r²SCAN run on MnP-type RhSb(011) surface finished: energy of adsorption of CO (r²SCAN meta-GGA) = -1.18 eV
r²SCAN run on MoPt2-type Pt2W(110) surface finished: energy of adsorption of CO (r²SCAN meta-GGA) = -1.713 eV
r²SCAN run on In2Ag2SeS3(101) surface (C2) finished: energy of adsorption of CO (r²SCAN meta-GGA) = -0.31 eV, energy of adsorption of H2O (r²SCAN meta-GGA) = -1.02 eV, r2SCAN adsorption energy difference (CO minus H2O) = 0.71 eV
r²SCAN run on TiN (titanium nitride), (100) surface plane finished: energy of adsorption of CO (r²SCAN meta-GGA) = -0.71 eV
r²SCAN run on InZr3N2 (indium zirconium nitride) (P6_3/mmc), (0001) surface plane finished: energy of adsorption of CO (r²SCAN meta-GGA) = -3.94 eV
r²SCAN run on Zr3Nb6C8 (P-31m), (2-1-12) surface, slab: large finished: energy of adsorption of CO (r²SCAN meta-GGA) = -2.107 eV
r²SCAN run on AgV4O10 (silver vanadium oxide) (Cm), (001) surface plane, slab: large finished: energy of adsorption of CO (r²SCAN meta-GGA) = -0.093 eV
r²SCAN run on intermetallic Nb6RhAu (Pm-3) (remark: −3.32 eV and −2.79 eV on other faces) finished: energy of adsorption of CO (r²SCAN meta-GGA) = -3.298 eV
r²SCAN run on Ru4AlSi3 (ruthenium aluminum silicide) (I4/mmm) finished: energy of adsorption of CO (r²SCAN meta-GGA) = -2.048 eV
r²SCAN run on ScRh3 (Pm-3m), (111) surface finished: energy of adsorption of CO (r²SCAN meta-GGA) = -2.669 eV
r²SCAN run on Zr2CN(110) surface (P4/mmm), slab: large finished: energy of adsorption of CO (r²SCAN meta-GGA) = -0.934 eV
r²SCAN run on K3Pd3P2 (potassium palladium phosphide) (R-3m), (0001) surface plane, slab: large finished: energy of adsorption of CO (r²SCAN meta-GGA) = -1.167 eV
r²SCAN run on intermetallic Mn3Pt5(221) surface (Cmmm) finished: energy of adsorption of CO (r²SCAN meta-GGA) = -1.62 eV, C adsorption energy (r2SCAN) = 2.60 eV, r²SCAN adsorption energy difference ΔE_C − ΔE_CO = 4.22 eV
r²SCAN run on intermetallic MnNi5(131) surface (Cmmm) finished: energy of adsorption of CO (r²SCAN meta-GGA) = -1.91 eV
r²SCAN run on intermetallic RuAl2(001) surface (I4/mmm), slab: large finished: energy of adsorption of CO (r²SCAN meta-GGA) = -1.443 eV
r²SCAN run on CaIrO3 (Pnma), (010) surface, slab: large finished: energy of adsorption of CO (r²SCAN meta-GGA) = -2.126 eV
r²SCAN run on ScHf2N3 (scandium hafnium nitride) (P-3m1), (10-12) surface plane finished: energy of adsorption of CO (r²SCAN meta-GGA) = -1.05 eV
r²SCAN run on intermetallic Fe13Pt3(110) surface (Pm-3m), slab: large finished: energy of adsorption of CO (r²SCAN meta-GGA) = -1.848 eV
r²SCAN run on intermetallic GdPt3(111) surface (Pm-3m) finished: energy of adsorption of CO (r²SCAN meta-GGA) = -2.148 eV
r²SCAN run on ordered Hf0.75Zr0.25N(100) surface (Pm-3m), slab: large finished: energy of adsorption of CO (r²SCAN meta-GGA) = -1.438 eV
r²SCAN run on HfSnO4 (hafnium tin oxide) (Cmmm), (100) surface plane finished: energy of adsorption of CO (r²SCAN meta-GGA) = -0.52 eV
r²SCAN run on intermetallic Ni2MnGa(112) surface (I4/mmm) finished: energy of adsorption of CO (r²SCAN meta-GGA) = -1.81 eV, C adsorption energy (r2SCAN) = 2.19 eV, r²SCAN adsorption energy difference ΔE_C − ΔE_CO = 4.00 eV
r²SCAN run on intermetallic Ba5Ga5Pb(0001) surface (P-6m2) finished: energy of adsorption of CO (r²SCAN meta-GGA) = -0.89 eV
r²SCAN run on Bi4Sb2S9(100) surface (P2_1/m), slab: large finished: energy of adsorption of CO (r²SCAN meta-GGA) = -0.10 eV
r²SCAN run on Ir5Mg2GeB2(110) surface (P4/mbm) finished: energy of adsorption of CO (r²SCAN meta-GGA) = -1.763 eV
r²SCAN run on NaNb2O4 (Pbcm), (010) surface, slab: large finished: energy of adsorption of CO (r²SCAN meta-GGA) = -0.41 eV
r²SCAN run on intermetallic WRu2(001) surface (Cmcm), slab: large finished: energy of adsorption of CO (r²SCAN meta-GGA) = -2.053 eV
r²SCAN run on WGe2 (tungsten germanide) (I4/mmm), (110) surface plane, slab: large finished: energy of adsorption of CO (r²SCAN meta-GGA) = -2.261 eV